DFT results

[DFT (PBEsol)] Mg2ZnBN3 in P63/mmc: E_f = -0.74 eV/atom
[r2SCAN meta-GGA] Ca2AuO2Br in R-3m: E_f = -2.28 eV/atom